Computed values

Q: What does harmonic transition-state theory on rev-vdW-DF2 give for c-[C(CHCH$_{2}$)CHCHCHCHCH]* + O* → c-[C(CHCH)CHCHCHCHCH]* + OH* on Ru(10$\bar{1}$5) (remark: this method missed its lab check on barriers)?
A: The log10 of the forward rate constant in s⁻¹ at 200 °C, per site at unit coverages is -2.6, the log10 of the forward rate constant in s⁻¹ at 300 °C, per site at unit coverages is 0.0, the log10 of the forward rate constant in s⁻¹ at 400 °C, per site at unit coverages is 1.9 and the lg(k$_{rev}$/s⁻¹) at 300 °C, site-normalised, unit coverages is 2.0.

Q: What does harmonic transition-state theory on rev-vdW-DF2 give for the reaction MeCpH* → (MeCp)* + H* on Rh(111) (MeCpH: 1-methylcyclopentadiene) (remark: this method missed its lab check on barriers)?
A: The 200 °C forward rate constant, log10(k/s⁻¹) is 10.7, the 300 °C forward rate constant, log10(k/s⁻¹) is 11.1, the 400 °C forward rate constant, log10(k/s⁻¹) is 11.5, the lg(k$_{rev}$/s⁻¹) at 300 °C, site-normalised, unit coverages is 5.2 and the common logarithm of the reaction probability per molecule striking the surface from the gas at 300 °C is 0.0.

Q: What does harmonic transition-state theory on optB88-vdW//rev-vdW-DF2 give for C$_{2}$H$_{5}$* → C$_{2}$H$_{4}$* + H* on Mo(110) (remark: the same calculation in rev-vdW-DF2 missed its lab check on barriers)?
A: The 200 °C forward rate constant, log10(k/s⁻¹) is 10.5, the 300 °C forward rate constant, log10(k/s⁻¹) is 10.9, the 400 °C forward rate constant, log10(k/s⁻¹) is 11.3 and the lg(k$_{rev}$/s⁻¹) at 300 °C, site-normalised, unit coverages is 5.6.

Q: What does harmonic transition-state theory on optB88-vdW//rev-vdW-DF2 give for the reaction RuH* → Ru* + H* on Ru/Si-terminated CsCl-type RuSi(110) (remark: the same calculation in rev-vdW-DF2 missed its lab check on barriers)?
A: The 200 °C forward rate constant, log10(k/s⁻¹) is 8.6, the 300 °C forward rate constant, log10(k/s⁻¹) is 9.4, the 400 °C forward rate constant, log10(k/s⁻¹) is 10.0 and the lg(k$_{rev}$/s⁻¹) at 300 °C, site-normalised, unit coverages is 11.2.

Q: What does harmonic transition-state theory on rev-vdW-DF2 give for scission of surface-bound CH$_{2}$NH$_{2}$ into surface-bound CH$_{2}$ and NH$_{2}$ on the Co/Si termination of CoSi(100) (remark: this method missed its lab check on barriers)?
A: The 200 °C forward rate constant, log10(k/s⁻¹) is 4.2, the 300 °C forward rate constant, log10(k/s⁻¹) is 5.9, the 400 °C forward rate constant, log10(k/s⁻¹) is 7.2 and the lg(k$_{rev}$/s⁻¹) at 300 °C, site-normalised, unit coverages is 2.2.

Task: estimate the harmonic transition-state theory on rev-vdW-DF2 result for H atom transfer from adsorbed N(CH$_{3}$)$_{3}$ to the Al-terminated θ-CuAl$_{2}$(001) surface, leaving CH$_{3}$N(CH$_{2}$)CH$_{3}$* (remark: this method missed its lab check on barriers).
Answer: 200 °C forward rate constant, log10(k/s⁻¹) -1.1, 300 °C forward rate constant, log10(k/s⁻¹) 1.3, 400 °C forward rate constant, log10(k/s⁻¹) 3.0, lg(k$_{rev}$/s⁻¹) at 300 °C, site-normalised, unit coverages 2.3 and common logarithm of the reaction probability per molecule striking the surface from the gas at 300 °C -7.6

Q: What does harmonic transition-state theory on optB88-vdW//rev-vdW-DF2 give for Ti(CH$_{3}$CH(CH$_{3}$)OH)(NH)* → Ti(NH)* + CH$_{3}$CH(CH$_{3}$)OH* on the N/Ti-terminated TiN(100) surface (remark: the same calculation in rev-vdW-DF2 missed its lab check on barriers)?
A: The 200 °C forward rate constant, log10(k/s⁻¹) is 3.6, the 300 °C forward rate constant, log10(k/s⁻¹) is 5.3, the 400 °C forward rate constant, log10(k/s⁻¹) is 6.5 and the lg(k$_{rev}$/s⁻¹) at 300 °C, site-normalised, unit coverages is 10.8.

Q: What does harmonic transition-state theory on rev-vdW-DF2 give for CH$_{2}$NH$_{2}$_ads → CHNH$_{2}$_ads + H_ads on silicon-terminated NbSi$_{2}$(10$\bar{1}$2) (remark: this method missed its lab check on barriers; the surface itself rearranges)?
A: The 200 °C forward rate constant, log10(k/s⁻¹) is 2.8, the 300 °C forward rate constant, log10(k/s⁻¹) is 4.6, the 400 °C forward rate constant, log10(k/s⁻¹) is 5.9 and the lg(k$_{rev}$/s⁻¹) at 300 °C, site-normalised, unit coverages is 5.5.

Task: estimate the harmonic transition-state theory on optB88-vdW//rev-vdW-DF2 result for the reaction cyclo[CH2CH2CH2CHCH2CH2CHCH]* → cod* + H* on Si-terminated PtSi(011) (axes b < a < c) (cod: 1,5-cyclooctadiene) (remark: the same calculation in rev-vdW-DF2 missed its lab check on barriers).
Answer: 200 °C forward rate constant, log10(k/s⁻¹) -5.3, 300 °C forward rate constant, log10(k/s⁻¹) -2.0, 400 °C forward rate constant, log10(k/s⁻¹) 0.3 and lg(k$_{rev}$/s⁻¹) at 300 °C, site-normalised, unit coverages -2.9

Task: estimate the harmonic transition-state theory on r2SCAN+rVV10//rev-vdW-DF2 result for the reaction CH3N(CH3)CH2CHN(CH3)CH3* → CH3N(CH3)CH2CHN(CH2)CH3* + H* on Si-terminated NiSi2(111) (remark: the same calculation in rev-vdW-DF2 missed its lab check on barriers).
Answer: 200 °C forward rate constant, log10(k/s⁻¹) 2.6, 300 °C forward rate constant, log10(k/s⁻¹) 4.4, 400 °C forward rate constant, log10(k/s⁻¹) 5.7 and lg(k$_{rev}$/s⁻¹) at 300 °C, site-normalised, unit coverages 4.5

Q: What does harmonic transition-state theory on rev-vdW-DF2 give for SiI$_{2}$OC(CH$_{3}$)(CHC(CH$_{3}$)(O))_ads → acac_ads + SiI$_{2}$_ads on IrSi(011) (Si termination, b < a < c) (acac: acetylacetonate) (remark: this method missed its lab check on barriers)?
A: The 200 °C forward rate constant, log10(k/s⁻¹) is 2.4, the 300 °C forward rate constant, log10(k/s⁻¹) is 4.6, the 400 °C forward rate constant, log10(k/s⁻¹) is 6.1 and the lg(k$_{rev}$/s⁻¹) at 300 °C, site-normalised, unit coverages is 5.3.

Q: What does harmonic transition-state theory on optB88-vdW//rev-vdW-DF2 give for the dissociation of adsorbed Ir(CH$_{2}$CHCH$_{2}$)$_{3}$ into adsorbed Ir(CH$_{2}$CHCH$_{2}$)$_{2}$(CH$_{2}$CHCH) and H on the Al/Ir-terminated IrAl(110) surface (remark: the same calculation in rev-vdW-DF2 missed its lab check on barriers; the barrier may be too low, as DFT didn't follow the whole path)?
A: The 200 °C forward rate constant, log10(k/s⁻¹) is 10.4, the 300 °C forward rate constant, log10(k/s⁻¹) is 10.8, the 400 °C forward rate constant, log10(k/s⁻¹) is 11.2, the lg(k$_{rev}$/s⁻¹) at 300 °C, site-normalised, unit coverages is -10.3 and the common logarithm of the reaction probability per molecule striking the surface from the gas at 300 °C is -1.0.

Q: What does harmonic transition-state theory on RPBE//rev-vdW-DF2 give for CCHCHCO* → CCCHCO* + H* on W(110)?
A: The 200 °C forward rate constant, log10(k/s⁻¹) is 2.3, the 300 °C forward rate constant, log10(k/s⁻¹) is 4.2, the 400 °C forward rate constant, log10(k/s⁻¹) is 5.6 and the lg(k$_{rev}$/s⁻¹) at 300 °C, site-normalised, unit coverages is 2.7.

Task: estimate the harmonic transition-state theory on RPBE//rev-vdW-DF2 result for AlHBr$_{2}$_ads → AlHBr_ads + Br_ads on aluminum-terminated Al$_{3}$Ti(110).
Answer: 200 °C forward rate constant, log10(k/s⁻¹) 10.0, 300 °C forward rate constant, log10(k/s⁻¹) 10.4, 400 °C forward rate constant, log10(k/s⁻¹) 10.8, lg(k$_{rev}$/s⁻¹) at 300 °C, site-normalised, unit coverages 11.8 and common logarithm of the reaction probability per molecule striking the surface from the gas at 300 °C 0.0

Task: estimate the harmonic transition-state theory on RPBE//rev-vdW-DF2 result for the reaction CH3CHC(O)CCHCHC* + O* → CH3CC(O)CCHCHC* + OH* on Ir(111).
Answer: log10 of the forward rate constant in s⁻¹ at 200 °C, per site at unit coverages 2.1, log10 of the forward rate constant in s⁻¹ at 300 °C, per site at unit coverages 4.1, log10 of the forward rate constant in s⁻¹ at 400 °C, per site at unit coverages 5.5 and lg(k$_{rev}$/s⁻¹) at 300 °C, site-normalised, unit coverages 4.7

Q: What does harmonic transition-state theory on optB88-vdW//rev-vdW-DF2 give for CHOH(a) → COH(a) + H(a) on the Si-terminated (112) face of the tetragonal polymorph of MoSi$_{2}$ (remark: the same calculation in rev-vdW-DF2 missed its lab check on barriers; the surface itself rearranges)?
A: The 200 °C forward rate constant, log10(k/s⁻¹) is 2.5, the 300 °C forward rate constant, log10(k/s⁻¹) is 4.4 and the 400 °C forward rate constant, log10(k/s⁻¹) is 5.7.

Task: estimate the harmonic transition-state theory on r2SCAN+rVV10//rev-vdW-DF2 result for the reaction AlH2(Cp)* → AlH2* + (Cp)* on Al-terminated Al3Ta(110) (remark: the same calculation in rev-vdW-DF2 missed its lab check on barriers).
Answer: 200 °C forward rate constant, log10(k/s⁻¹) 2.5, 300 °C forward rate constant, log10(k/s⁻¹) 4.4, 400 °C forward rate constant, log10(k/s⁻¹) 5.7, lg(k$_{rev}$/s⁻¹) at 300 °C, site-normalised, unit coverages 10.6 and common logarithm of the reaction probability per molecule striking the surface from the gas at 300 °C 0.0

Task: estimate the harmonic transition-state theory on RPBE//rev-vdW-DF2 result for the reaction Al(CH3CH(CH2)CH3)3* + Ti(N(CH3)2)2Cl2* → Al(CH3CH(CH2)CH3)3Cl* + Ti(N(CH3)2)2Cl* on Al-terminated γ-TiAl(110).
Answer: log10 of the forward rate constant in s⁻¹ at 200 °C, per site at unit coverages 10.5, log10 of the forward rate constant in s⁻¹ at 300 °C, per site at unit coverages 11.2, log10 of the forward rate constant in s⁻¹ at 400 °C, per site at unit coverages 11.6 and lg(k$_{rev}$/s⁻¹) at 300 °C, site-normalised, unit coverages 5.4

Task: estimate the harmonic transition-state theory on RPBE//rev-vdW-DF2 result for breakdown of Rh(CH₃)Cl₂ already adsorbed on Al/Rh-terminated RhAl(110) into RhCl₂* and CH₃*.
Answer: 200 °C forward rate constant, log10(k/s⁻¹) 3.5, 300 °C forward rate constant, log10(k/s⁻¹) 5.0, 400 °C forward rate constant, log10(k/s⁻¹) 6.1 and lg(k$_{rev}$/s⁻¹) at 300 °C, site-normalised, unit coverages 4.0

Task: estimate the harmonic transition-state theory on RPBE//rev-vdW-DF2 result for the reaction Mo((CH3)3CN)2* → Mo((CH3)3CN)* + (CH3)3CN* on Si-terminated Mo3Si(110).
Answer: 200 °C forward rate constant, log10(k/s⁻¹) -3.7, 300 °C forward rate constant, log10(k/s⁻¹) -0.9, 400 °C forward rate constant, log10(k/s⁻¹) 1.0 and lg(k$_{rev}$/s⁻¹) at 300 °C, site-normalised, unit coverages 4.2

Q: What does harmonic transition-state theory on r2SCAN+rVV10//rev-vdW-DF2 give for the reaction Ti(CH3CH(CH3)O)2* → Ti(CH3CH(CH3)O)* + CH3CH(CH3)O* on Si-terminated C49-TiSi2(021) (axes a < c < b) (remark: the same calculation in rev-vdW-DF2 missed its lab check on barriers; the surface itself rearranges)?
A: The 200 °C forward rate constant, log10(k/s⁻¹) is 9.1, the 300 °C forward rate constant, log10(k/s⁻¹) is 9.9 and the 400 °C forward rate constant, log10(k/s⁻¹) is 10.4.

Q: What does harmonic transition-state theory on r2SCAN+rVV10//rev-vdW-DF2 give for the reaction AlH3* + CuCl* → AlH3Cl* + Cu* on Cu(111) (remark: the same calculation in rev-vdW-DF2 missed its lab check on barriers; a lower path, on which other bonds change too, may exist; further bonds break past the saddle)?
A: The log10 of the forward rate constant in s⁻¹ at 200 °C, per site at unit coverages is 9.7, the log10 of the forward rate constant in s⁻¹ at 300 °C, per site at unit coverages is 10.2, the log10 of the forward rate constant in s⁻¹ at 400 °C, per site at unit coverages is 10.5 and the lg(k$_{rev}$/s⁻¹) at 300 °C, site-normalised, unit coverages is 7.7.

Q: What does harmonic transition-state theory on RPBE//rev-vdW-DF2 give for OSiO_ads → SiO_ads + O_ads on aluminum-terminated RuAl(100)?
A: The 200 °C forward rate constant, log10(k/s⁻¹) is -2.6, the 300 °C forward rate constant, log10(k/s⁻¹) is 0.1, the 400 °C forward rate constant, log10(k/s⁻¹) is 1.9 and the lg(k$_{rev}$/s⁻¹) at 300 °C, site-normalised, unit coverages is 8.4.

Q: What does harmonic transition-state theory on RPBE//rev-vdW-DF2 give for the reaction SiH3CH3* → CH3* + SiH3* on Si-terminated ZrSi2(021) (axes c < a < b) (remark: the reactant is unbound in this method, so this means little)?
A: The 200 °C forward rate constant, log10(k/s⁻¹) is 0.1, the 300 °C forward rate constant, log10(k/s⁻¹) is 2.1 and the 400 °C forward rate constant, log10(k/s⁻¹) is 3.5.

Q: What does harmonic transition-state theory on rev-vdW-DF2 give for the surface reaction AlH(N(CH$_{3}$)$_{3}$)(ads) → Al(N(CH$_{3}$)$_{3}$)(ads) + H(ads) on Pt(111) (remark: this method missed its lab check on barriers; a pose with a barely broken bond is lower; the saddle is mainly another motion than the bond's breaking)?
A: The 200 °C forward rate constant, log10(k/s⁻¹) is 12.4, the 300 °C forward rate constant, log10(k/s⁻¹) is 12.5 and the 400 °C forward rate constant, log10(k/s⁻¹) is 12.5.

Task: estimate the harmonic transition-state theory on optB88-vdW//rev-vdW-DF2 result for the reaction MoBr2* + H* → MoBr* + HBr* on Mo/N-terminated β-Mo2N(001) (remark: the same calculation in rev-vdW-DF2 missed its lab check on barriers; the program warned about an electronic state; only an estimate, as no saddle converged).
Answer: log10 of the forward rate constant in s⁻¹ at 200 °C, per site at unit coverages -13.9, log10 of the forward rate constant in s⁻¹ at 300 °C, per site at unit coverages -9.3, log10 of the forward rate constant in s⁻¹ at 400 °C, per site at unit coverages -6.0 and lg(k$_{rev}$/s⁻¹) at 300 °C, site-normalised, unit coverages 10.2

Task: estimate the harmonic transition-state theory on RPBE//rev-vdW-DF2 result for hydrogen transfer from CH$_{3}$NH$_{2}$* to the Sc/Si-terminated ScSi(010) surface (c < a < b axis convention) to give CH$_{3}$NH* and H* (remark: the program warned about an electronic state).
Answer: 200 °C forward rate constant, log10(k/s⁻¹) 1.7, 300 °C forward rate constant, log10(k/s⁻¹) 3.5 and 400 °C forward rate constant, log10(k/s⁻¹) 4.8

Task: estimate the harmonic transition-state theory on rev-vdW-DF2 result for SiClN(CH$_{3}$)$_{2}$_ads → SiN(CH$_{3}$)$_{2}$_ads + Cl_ads on silicon-terminated TaSi$_{2}$(10$\bar{1}$2) (remark: this method missed its lab check on barriers).
Answer: 200 °C forward rate constant, log10(k/s⁻¹) 6.4, 300 °C forward rate constant, log10(k/s⁻¹) 7.6, 400 °C forward rate constant, log10(k/s⁻¹) 8.5 and lg(k$_{rev}$/s⁻¹) at 300 °C, site-normalised, unit coverages 5.3

Task: estimate the harmonic transition-state theory on optB88-vdW//rev-vdW-DF2 result for the reaction Rh(acac)2* → Rh(acac)* + acac* on Si-terminated MnP-type RhSi(011) (axes b < a < c) (acac: acetylacetonate) (remark: the same calculation in rev-vdW-DF2 missed its lab check on barriers).
Answer: 200 °C forward rate constant, log10(k/s⁻¹) 7.9, 300 °C forward rate constant, log10(k/s⁻¹) 8.7, 400 °C forward rate constant, log10(k/s⁻¹) 9.3 and lg(k$_{rev}$/s⁻¹) at 300 °C, site-normalised, unit coverages 6.0

Task: estimate the harmonic transition-state theory on optB88-vdW//rev-vdW-DF2 result for the dissociation of adsorbed AlHBr into adsorbed AlH and Br on the Al/Sc-terminated Al$_{3}$Sc(111) surface (remark: the same calculation in rev-vdW-DF2 missed its lab check on barriers).
Answer: 200 °C forward rate constant, log10(k/s⁻¹) 10.6, 300 °C forward rate constant, log10(k/s⁻¹) 11.0, 400 °C forward rate constant, log10(k/s⁻¹) 11.3 and lg(k$_{rev}$/s⁻¹) at 300 °C, site-normalised, unit coverages 10.4